Computed values

| Formula | Symmetry | System | Theory | Remark | Result |
|---|---|---|---|---|---|
| monoclinic Ba3Pd7In2 | C2/m | - | AM05 | - | DOS near E_F (about ±0.4 eV) 0.423 states/eV per atom |
| tetragonal SnHg3Se4 | I-42m | - | WC | - | harmonic mean of the directional hole effective masses 0.767 m_e |
| orthorhombic ordered ZrS0.5Se1.5 | Pmn2_1 | two-dimensional (2D) nanosheet, 1L | rev-vdW-DF2 | - | ionization energy 5.97 eV |
| orthorhombic Ca2MgPd2(100) | Immm | d_slab = 10.8 Å | r2SCAN | - | workfunction 3.15 eV |
| orthorhombic CoPt3Ni3 | Imm2 | - | PBEsol | - | polycrystalline longitudinal elastic wave velocity v_l 5.000 km s⁻¹; aggregate shear-wave velocity V_S 2.571 km s⁻¹; Debye temperature from elastic constants 368.4 K |
| rhombohedral La2CoNiO6 | R-3 | - | HSE06 | - | computed bandgap 1.24 eV |
| Co2ZnAl3 | P4/mmm | (101) surface, 10.9 Å film | r2SCAN | - | net spin moment 0.23 μ_B/atom |
| orthorhombic La3Au2 | Fmmm | - | MACE-MPA-0 (machine-learned potential) | - | volume per atom 29.1 Å³ per atom |
| hexagonal BaCdOPo(11-20) | P6_3mc | d_slab = 6.7 Å | PBEsol | - | computed minimum vertical band gap 1.738 eV |
| La2Cu4AlSn3 | P-4m2 | neutral Al-on-La antisite, 30-atom cell, from the pure elements | PBEsol | - | E_f 3.82 eV |
| tetragonal LaAl4 | I4/mmm | neutral aluminum vacancy defect (4-fold site), supercell size: 25 atoms | PBEsol | - | DOS near E_F (about ±0.4 eV) 0.466 states/eV per atom |
| orthorhombic Y2FeNiGe4 | Amm2 | - | HSE06 | - | computed bandgap 0.00 eV |
| Hf5Mn4Fe | P4/mmm | (101) surface, 12.2 Å film | r2SCAN | - | DOS near E_F (about ±0.2 eV) 0.871 states/eV per atom; spin polarisation in the vicinity of the Fermi level -26.16 %; largest local magnetic moment (spin contribution) 4.146 μ_B |
| monoclinic Ba7ZrCa4Au4 | Cm | pair in the middle configuration | r²SCAN+SOC | - | DOS near E_F (about ±0.4 eV) 0.991 states/eV per atom |
| AlBiSe | P21/m | - | GAM | doubtful: it includes the strain energy of another functional's geometry | enthalpy of formation 0.03 eV atom⁻¹ |
| tetragonal Y3Co2Ni(110) | P4/mmm | d_slab = 7.0 Å | HSE12s | doubtful | workfunction 3.39 eV |
| tetragonal YScCu(110) | I4mm | d_slab = 11.7 Å | SOGGA | doubtful: it includes the strain energy of another functional's geometry | surface formation energy 1.21 J m-2 |
| monoclinic Y2PbTe4(001) | C2/m | d_slab = 20.4 Å | LDA | doubtful: it includes the strain energy of another functional's geometry | surface formation energy 0.70 J m-2 |
| tetragonal Cs2SeF4Cl2 | I4/m | - | LDA | doubtful: it includes the strain energy of another functional's geometry | enthalpy of formation -2.09 eV atom⁻¹ |
| monoclinic Y4CuSeS2 | P2/m | tellurium atom occupying a selenium lattice site, 1/4 substitution | LDA | - | DOS near E_F (about ±0.4 eV) 0.540 states/eV per atom |
| CsCl-type RuAl | - | - | PBEsol+DMFT | - | largest persistent d-electron local moment in the paramagnet 0.113 μ_B; max. d-shell μ_inst 1.407 μ_B |
| hexagonal Ni5Ge3 | P6_3/mcm | neutral nickel vacancy defect (5-fold site), Ni-rich environment, 32 atoms per supercell | PET-OMat-S (machine-learned potential) | - | E_f 0.34 eV |
| trigonal Sc3RuCoGa4 | P3 | neutral scandium vacancy defect, 27-atom supercell, referenced to the pure elements | r2SCAN | - | E_f 3.31 eV |
| rhombohedral Zn7S6Se | R3m | neutral zinc vacancy defect (site 2 of 7), supercell size: 42 atoms | r2SCAN | - | average nearest-neighbor outward relaxation at the defect site -0.021 Å; maximum atomic displacement in the host lattice 0.116 Å |
| LiSnBr3 | - | neutral tin vacancy defect in a sheet, supercell size: 20 atoms | r2SCAN | doubtful | conduction band minimum below the vacuum level 5.12 eV |
| orthorhombic Zr4Zn6Al3Sn3 | Fmmm | - | PBEsol | - | enthalpy of formation -0.41 eV atom⁻¹ |
| CaCoC2O6 | R-3 | S substituting for O, 1 in 24 | HSE06 | - | unit cell dimension a 4.887 Å; c 16.35 Å; mean dopant–nearest-neighbour distance 1.713 Å; relative change in mean atomic volume 3.436 % |
| triclinic Cd2SnPbAs2Sb2 | P1 | - | r2SCAN | - | volume per atom 32.4 Å³ per atom |
| trigonal BaLaAu2Zn2 | P-3m1 | aluminum atom occupying a zinc lattice site, 1/8 substitution | HSE06 | - | DOS near E_F (about ±0.4 eV) 0.610 states/eV per atom |
| Pd4Cu3In2 | C2/m | - | mBEEF | doubtful: it includes the strain energy of another functional's geometry | enthalpy of formation -0.35 eV atom⁻¹ |
| triclinic Lu4Zr3O12 | P-1 | neutral zirconium vacancy defect (site 1 of 2), supercell size: 38 atoms | PBE0 | - | computed maximum bandgap in the neighbourhood of the Fermi energy 2.862 eV; computed energy gap between occupied and unoccupied states 2.840 eV; net spin magnetic moment per cell 4 μ_B; largest local magnetic moment (spin contribution) 0.838 μ_B |
| tetragonal ordered AlP0.8Sb0.2(100) | I-4 | d_slab = 13.3 Å | r2SCAN | - | surface formation energy 1.47 J m-2 |